{"formula": "CuAu-type InGaAs2", "xc": "r²SCAN", "E_form [eV/atom]": -0.40}
{"formula": "HoGa2", "sg": "P6/mmm", "xc": "r²SCAN", "E_form [eV/atom]": -0.75}
{"formula": "monoclinic niobium sulfide Nb2S", "sg": "C2/m, No. 12", "xc": "r²SCAN", "E_form [eV/atom]": -0.78}
{"formula": "rhombohedral thallium bismuth scandium oxide TlBi16Sc15O48", "sg": "R3, No. 146", "xc": "r²SCAN", "E_form [eV/atom]": -2.44}
{"formula": "tetragonal Tb2Pt2Pb intermetallic", "sg": "P4/mbm, No. 127", "xc": "r²SCAN", "E_form [eV/atom]": -1.17}
{"formula": "tetragonal iridium oxide IrO2", "sg": "P42/mnm, No. 136", "xc": "r²SCAN", "E_form [eV/atom]": -0.96, "observed": "formation enthalpy -242.7 kJ/mol, or -0.8385 eV/atom (298.15 K)"}
{"formula": "orthorhombic niobium iridium silicide Nb36IrSi23", "sg": "Pmm2, No. 25", "xc": "r²SCAN", "E_form [eV/atom]": -0.70}
{"formula": "monoclinic H1 I1 Rb2 S1", "sg": "P21/m, No. 11", "xc": "r²SCAN+rVV10", "E_form [eV/atom]": -1.23}